Computed values

the study of doping limits (r2SCAN, against HSE06's band edges) gives BeZnP4 (#61) a Fermi-level limit for hole doping, measured upward from the top of the valence band of -0.51 eV and an n-type doping limit below the CBM of -0.57 eV.

r2SCAN+rVV10 predicts that InGaAs2 (#31) has a crystallographic density D_x of 5.52 g/cc, an E_hull (compound itself excluded from the hull) of 15 meV per atom and a cohesive energy E_c of 3.34 eV/atom.

r2SCAN meta-GGA predicts that Ag8MgAl7O16 (C2/m) has a compression modulus of 169 GPa.

RPBE gives the (10-10) hexagonal Ni3Sn surface (slab: large) an E_ads(H) from RPBE of -0.42 eV, an E_ads(S) from RPBE of -1.30 eV and a RPBE adsorption energy of H relative to that of S of 0.88 eV.